Simulation summary

formula, space group, case, method, remark, result
tetragonal Sr₂NbO₄, "I4/mmm, No. 139", -1% uniaxial deformation along [110], r²SCAN+SOC, -, DOS near EF (about ±0.2 eV) 0.413 states/eV per atom; strain energy per atom 0.599 meV atom⁻¹; tension-positive uniaxial stress -1.383 GPa
tetragonal La₄Ag₃Zn, "P4/mmm, No. 123", pressurized to 2 GPa, HSE06, -, DOS near EF (about ±0.2 eV) 0.833 states/eV per atom
orthorhombic BaPtAu₄, "Cmmm, No. 65", pressurized to 2 GPa, SCAN+rVV10, -, DOS near EF (about ±0.2 eV) 0.269 states/eV per atom
tetragonal BaIn₂O₂, "I4₁/amd, No. 141", -, HSE06, -, DOS near EF (about ±0.2 eV) 0.470 states/eV per atom
tetragonal Ti₂VSi₂, "P4/mbm, No. 127", "uniaxial ε_[110] = +1%, ε⊥ = 0", optB86b-vdW, -, DOS near EF (about ±0.2 eV) 0.567 states/eV per atom
cubic Hf₂Ir₆C, "Fm3̄m, No. 225", -, vdW-DF-cx, -, DOS near EF (about ±0.2 eV) 0.429 states/eV per atom
cubic MgLaAuGa, "F4̄3m, No. 216", -, SCAN, doubtful, DOS near EF (about ±0.2 eV) 0.410 states/eV per atom
cubic Mo₃P, "Pm3̄n, No. 223", lattice fixed to that of V₃P, r²SCAN+SOC, -, DOS near EF (about ±0.2 eV) 0.443 states/eV per atom